{"formula": "cubic titanium trialuminide", "case": "-0.5% uniaxial strain along [110]", "xc": "vdW-DF3-opt1", "density of states within about 0.2 eV of the Fermi level [states/eV per atom]": 0.586, "mean Fermi velocity [10⁵ m/s]": 5.192, "energy relative to the unstrained cell [meV/atom]": 0.225, "uniaxial stress, positive in tension [GPa]": -0.961}
{"formula": "Cu1 Ge1 P1 S1", "sg": "R3m", "case": "on the lattice of CuGePSe", "xc": "PBEsol+SOC", "density of states within about 0.2 eV of the Fermi level [states/eV per atom]": 0.098}
{"formula": "ScZnGaIn", "sg": "Pmmm", "xc": "LDA", "density of states within about 0.2 eV of the Fermi level [states/eV per atom]": 0.305, "mean Fermi velocity [10⁵ m/s]": 7.798}
{"formula": "Mg1 Sn2", "sg": "R-3m", "xc": "HSE06", "density of states within about 0.2 eV of the Fermi level [states/eV per atom]": 0.270, "mean Fermi velocity [10⁵ m/s]": 9.009}
{"formula": "Ga1 Sc3 Zn2", "sg": "P-3m1", "xc": "PBEsol", "density of states within about 0.2 eV of the Fermi level [states/eV per atom]": 0.796}
{"formula": "B3 N4 Ti1", "sg": "Pm", "xc": "GFN1-xTB (tight binding)", "density of states within about 0.2 eV of the Fermi level [states/eV per atom]": 0.475, "shear modulus (Hill average) [GPa]": 140.8, "Young's modulus (Hill average) [GPa]": 352.9, "Poisson's ratio (Hill average)": 0.253, "longitudinal speed of sound in a polycrystal [km/s]": 10.41, "transverse speed of sound in a polycrystal [km/s]": 5.989}
{"formula": "Ge3PbC4", "sg": "Pm", "xc": "optB88-vdW", "density of states within about 0.2 eV of the Fermi level [states/eV per atom]": 0.223}
{"formula": "Ag2 Ru1 W1", "sg": "Cmcm", "xc": "BLYP", "density of states within about 0.2 eV of the Fermi level [states/eV per atom]": 0.574}
{"formula": "In1 Pd1", "sg": "Pnma", "xc": "AM05", "density of states within about 0.2 eV of the Fermi level [states/eV per atom]": 0.398}
{"formula": "In1 Mg1 Sc1 Si1", "sg": "Pmmm", "case": "on the lattice of MgScInAl", "xc": "HSE12s", "density of states within about 0.2 eV of the Fermi level [states/eV per atom]": 0.386, "mean Fermi velocity [10⁵ m/s]": 6.935}
{"formula": "NbCu2Al", "sg": "P63/mmc", "xc": "HISS", "density of states within about 0.2 eV of the Fermi level [states/eV per atom]": 0.206}
{"formula": "S1 Sc2", "sg": "P-3m1", "case": "+1.2% uniaxial strain along [1-100]", "xc": "SCAN", "density of states within about 0.2 eV of the Fermi level [states/eV per atom]": 1.006, "mean Fermi velocity [10⁵ m/s]": 2.412}
{"formula": "ordered Ge1.5Si1.5C", "sg": "Pmm2", "case": "at 4.5 GPa", "xc": "PBEsol", "density of states within about 0.2 eV of the Fermi level [states/eV per atom]": 0.083}
{"formula": "Au1 B1 Nb1", "sg": "P-62m", "case": "on the lattice of NbNiB", "xc": "r2SCAN", "density of states within about 0.2 eV of the Fermi level [states/eV per atom]": 0.456}
{"formula": "NaZr2BiTe2", "sg": "R-3m", "case": "at 4.5 GPa", "xc": "LDA", "density of states within about 0.2 eV of the Fermi level [states/eV per atom]": 0.425}
{"formula": "In1 Mo3", "sg": "Cmmm", "xc": "HSE06", "density of states within about 0.2 eV of the Fermi level [states/eV per atom]": 0.495, "mean Fermi velocity [10⁵ m/s]": 5.724}
{"formula": "Au2 Cu1 In1", "sg": "I4/mmm", "xc": "r2SCAN", "density of states within about 0.2 eV of the Fermi level [states/eV per atom]": 0.264, "mean Fermi velocity [10⁵ m/s]": 13.95, "Drude plasma energy (mean over directions) [eV]": 8.966, "Drude plasma energy (in the basal plane) [eV]": 8.754, "Drude plasma energy (along c) [eV]": 9.377, "resistivity times mean free path, ρλ (mean over directions) [10⁻¹⁶ Ω m²]": 8.509}
{"formula": "Ir3 Ru1", "sg": "I4/mmm", "xc": "WC", "density of states within about 0.2 eV of the Fermi level [states/eV per atom]": 0.936, "mean Fermi velocity [10⁵ m/s]": 6.521}
{"formula": "Au1 Ca1 Li1", "sg": "Imm2", "case": "at 3 GPa", "xc": "BEEF-vdW", "density of states within about 0.2 eV of the Fermi level [states/eV per atom]": 0.471}
{"formula": "Ga1 Sr1 Zn1", "sg": "Imm2", "xc": "r2SCAN", "density of states within about 0.2 eV of the Fermi level [states/eV per atom]": 0.408, "Drude plasma energy (mean over directions) [eV]": 3.404, "resistivity times mean free path, ρλ (mean over directions) [10⁻¹⁶ Ω m²]": 23.61}
{"formula": "I2 Lu2 Pb1", "sg": "R-3m", "case": "-0.75% biaxial strain in the (0001) plane", "xc": "LDA", "density of states within about 0.2 eV of the Fermi level [states/eV per atom]": 0.177}
{"formula": "Hg1 Se2 Ti1", "sg": "R3m", "xc": "PBEsol", "density of states within about 0.2 eV of the Fermi level [states/eV per atom]": 0.276, "mean Fermi velocity [10⁵ m/s]": 3.914, "elastic constant C11 [GPa]": 81.77, "elastic constant C12 [GPa]": 25.70, "elastic constant C13 [GPa]": 11.95, "elastic constant C33 [GPa]": 32.11}
{"formula": "Ca1 P1 Pd2 Si1", "sg": "I4mm", "case": "on the lattice of CaPd2PAs", "xc": "rev-vdW-DF2", "density of states within about 0.2 eV of the Fermi level [states/eV per atom]": 0.465}
{"formula": "PtCu4", "sg": "I4/m", "xc": "MS-B86bl", "density of states within about 0.2 eV of the Fermi level [states/eV per atom]": 0.329}
{"formula": "As2 In3 P1", "sg": "I4/mmm", "xc": "r2SCAN", "density of states within about 0.2 eV of the Fermi level [states/eV per atom]": 0.505}
{"formula": "Al3 La1 Si1", "sg": "I4mm", "xc": "r2SCAN", "density of states within about 0.2 eV of the Fermi level [states/eV per atom]": 0.385, "Drude plasma energy (mean over directions) [eV]": 4.725, "Drude plasma energy (in the basal plane) [eV]": 4.394, "Drude plasma energy (along c) [eV]": 5.326, "resistivity times mean free path, ρλ (mean over directions) [10⁻¹⁶ Ω m²]": 15.87, "resistivity times mean free path, ρλ (in the basal plane) [10⁻¹⁶ Ω m²]": 18.51}
{"formula": "γ''-NbNi3", "case": "-1% uniaxial strain along [001]", "xc": "r2SCAN+rVV10", "density of states within about 0.2 eV of the Fermi level [states/eV per atom]": 0.395, "mean Fermi velocity [10⁵ m/s]": 4.238, "energy relative to the unstrained cell [meV/atom]": 0.843, "uniaxial stress, positive in tension [GPa]": -2.174}
{"formula": "C1 Ge1 Pb2", "sg": "P-4m2", "xc": "PBEsol", "density of states within about 0.2 eV of the Fermi level [states/eV per atom]": 0.242, "shear modulus (Hill average) [GPa]": 19.17, "Young's modulus (Hill average) [GPa]": 51.84, "elastic constant C11 [GPa]": 80.11, "elastic constant C12 [GPa]": 50.73, "elastic constant C13 [GPa]": 48.22}
{"formula": "Ga1 In4 N1 Sb4", "sg": "R3m", "xc": "revTPSS", "density of states within about 0.2 eV of the Fermi level [states/eV per atom]": 0.187}
{"formula": "Cd3 Ga1 In2 Sr2 Zn2", "sg": "C2", "xc": "HSE06", "density of states within about 0.2 eV of the Fermi level [states/eV per atom]": 0.378}
{"formula": "Pt2 W1", "sg": "I4/mmm", "xc": "HSE06", "density of states within about 0.2 eV of the Fermi level [states/eV per atom]": 0.217}
{"formula": "C1 Ge3", "sg": "P3m1", "xc": "TASK", "density of states within about 0.2 eV of the Fermi level [states/eV per atom]": 0.106}